Formula & Space group & Functional & Remark & Energy relative to the composition-weighted average of Mo$_{2}$O$_{3}$ and W$_{2}$O$_{3}$ in their R$\bar{3}$c forms [meV/atom] \\
\hline
MoWO3 & R3c & HSE06 & doubtful: it includes the strain energy of another functional's geometry & -14.85 \\